compound, space group, system, method, remark, result
ordered Cs₀.₄Li₀.₆At, C2/m, "(010) surface plane, slab thickness = 9.6 Å", HSE, -, electron affinity (EA) 2.13 eV
ordered In₀.₃₇₅Ga₀.₆₂₅Te₀.₅Se₀.₅, Pm, "P substituting for Se (P_Se) (site 4 of 4), 1 in every 8 substituted", rVV10, -, ΔE_sub 1.19 eV
Ga1 Hf4 N2, P2₁/m, "neutral Ga monovacancy (V_Ga), supercell of 28 atoms", r²SCAN+D3(BJ), -, DOS near EF (about ±0.4 eV) 0.324 states/eV per atom
Ag1 Nb1 Rb2 S4, Fddd, "(010) surface plane, slab thickness = 16.9 Å", HSE, -, electron affinity (EA) 2.93 eV
V4CrTe4, I4/m, -, r²SCAN, -, calculated bandgap energy 0.30 eV
Na2CrO4, I-42m, "neutral Cr-on-Na antisite, 28-atom cell", r²SCAN, -, average outward displacement of the defect's nearest neighbors -0.409 Å; largest displacement of a host atom 0.440 Å
TiS2, I41/amd, "Zr substituting for Ti, 1 in 8", r²SCAN, -, calculated energy separation between the highest filled and lowest empty states 0.000 eV
Ag3GaBi3S8, R-3m, -, r²SCAN, -, unit-cell edge length a 7.836 Å; lattice parameter c 18.89 Å
Te4 Ti3, -, "(110)-cut slab, thickness ≈ 7 Å, Se substituted for the outermost Te", r²SCAN, doubtful, WF 4.54 eV
Al1 Hf2 Ni2 Sb1, I4̄2d, -, HSE, -, bulk modulus K 139 GPa
Nb2 Ta8 Zr1, C2/m, "(001) surface plane, slab thickness = 14.3 Å", r²SCAN, -, surface energy γ 2.65 J m⁻²
Cu1 O6 Pt1 Sr3, C2/c, "In substituting for Pt (In_Pt), 1 in every 4 substituted", HISS, not the ground state; doubtful, calculated max. energy gap near EF 2.581 eV
Ag4HgGe2S7, Cc, "Bi substituting for S (site 2 of 7), 1 in 14", optB88-vdW, -, calculated energy separation between the highest filled and lowest empty states 0.000 eV
As2 Bi3 La6 Sb1, P1̄, "Te substituting for Bi (Te_Bi) (site 2 of 2), 1 in every 9 substituted", GGA-PBEsol, -, ΔE_sub -1.60 eV
Hg1 Pb1 S3 Zn1, C2, -, PET-OMAD-S+D3(BJ) (machine-learned potential), -, formation energy -0.48 eV per atom
Co1 Mn1 O4, Imma, "(110) surface plane, slab thickness = 8.0 Å", r²SCAN, doubtful, max. atomic spin moment ms 2.653 μ_B
Au1 Ga1 Ti1 Zn1, P1̄, -, HSE, -, calculated bandgap energy 0.00 eV
In2 Mg1 O6 V1, R3, "neutral In monovacancy (v_In) (site 2 of 2), 40 atoms per supercell, pure elements as reference", GGA-PBEsol, -, formation energy E_f 1.34 eV
Al1 B3 Ga2 N6, P31m, -, GGA-PBEsol, -, density 4.644 g/cm³; mean nearest-neighbour distance 1.648 Å; unit-cell edge length a 4.958 Å; lattice parameter c 4.752 Å; average distance from Al to its 4 nearest neighbors 1.824 Å; average distance from Ga to its 4 nearest neighbors 1.873 Å
C2 La3 Si2, I4/mmm, "(100) surface plane, slab thickness = 5.7 Å", r²SCAN+SOC, -, DOS near EF (about ±0.2 eV) 0.728 states/eV per atom
Ba4ZnCd3O4S4, Cm, -, GGA-PBEsol, -, formation energy -1.73 eV per atom
VPO4F, P-1, -, r²SCAN, -, unit-cell edge length a 5.105 Å; cell length b 5.131 Å; lattice parameter c 7.236 Å
Cu1 Ni1 Si1 Sr1, R3m, "(112̄0) surface plane, slab thickness = 10.1 Å", optPBE-vdW, -, DOS near EF (about ±0.2 eV) 0.649 states/eV per atom
As1 Hf1 P1, P4/nmm, "(100) surface plane, slab thickness = 3.6 Å", GGA-PBEsol, -, calculated minimum direct band gap 0.250 eV